First-principles data

Co2Ga2Sn (space group P-3m1), neutral Ga-on-Co antisite, 30-atom cell by HSE06 -> density of states within about 0.4 eV of the Fermi level 0.323 states/eV per atom
tetragonal CrFe2Pt9 (space group P4/mmm), neutral Cr-on-Fe antisite defect (CrFe), cell size N_atoms = 48 by r2SCAN (remark: not the ground state) -> density of states within about 0.4 eV of the Fermi level 0.854 states/eV per atom, spin polarisation near the Fermi level 18.50 %, net spin moment of the cell 50.98 μB, largest spin moment on one atom 3.616 μB
orthorhombic Sr2CaAu(010) surface (space group Pnma), film 20.6 angstroms in thickness by PET-OMAD-S (machine-learned potential) -> surface energy 0.32 J/m²
orthorhombic Li7AuN2 (space group Cmmm), neutral Au vacancy (VAu), cell size N_atoms = 40 by optB86b-vdW (remark: doubtful: the moment doesn't fit the electron count, so bands are partly filled on this k-mesh) -> net spin moment of the cell 0.669 μB, largest spin moment on one atom 0.018 μB
hexagonal Ti2MoC2Si (space group P6_3mc) by PBEsol -> density of states within about 0.4 eV of the Fermi level 0.371 states/eV per atom
orthorhombic ScOBr (space group Pmmn), isolated sheet, 1 layer thick by r²SCAN+D3(BJ)-ATM -> calculated smallest direct gap 3.916 eV
trigonal Ge (space group P-3m1) by r²SCAN50 (remark: doubtful: the run may have ended in a false, metastable or unconverged electronic or spin state) -> calculated widest gap near the Fermi level 0.499 eV, calculated gap between filled and empty levels 0.499 eV
hexagonal LaYO3(10-11) surface (space group P6/mmm), film 8.1 angstroms in thickness by r2SCAN -> electron affinity 1.24 eV